DFT results

Crystal  System  Theory  Remark  Result
InGaZnO4 in a low-density amorphous state at 4.75 g/cm³  O atom (of a hydroxyl; neighbours In at 2.18 Å (which has 5 O), In at 2.20 Å (6 O); H at 0.970 Å; 0.97 Å from the defect) at interstitial H (charge +1; as a hydroxyl; nearest metals In at 2.6 Å, In at 2.6 Å, Ga at 2.8 Å, Zn at 3.4 Å and In at 3.5 Å)  LAK ΔSCF on r²SCAN geometries  a learned potential made the glass; without the cell's charged background, about 0.2 eV higher per unit of positive charge  O 1s XPS binding energy shift vs. the mean over O atoms in the defect-free film 1.60 eV
amorphous SiO2 with 2.1 OSiMe3 and 2.1 OH per nm²  O atom (in O4Ru; bonded to Ru; one of 2 alike) of reacted RuO4 (turned into CH3O4Ru (with CH3 from the slab, on Si)), adsorbed at a surface density of 0.69 × 10¹⁴ per cm²  HSE06 ΔSCF on r²SCAN+rVV10 geometries  not checked against measurements; one small patch, and a learned potential made the glass; the surface is metastable, as it has a lower form; other products may be lower  O 1s binding energy shift relative to O bonded to Ru in gas-phase RuO4 -2.73 eV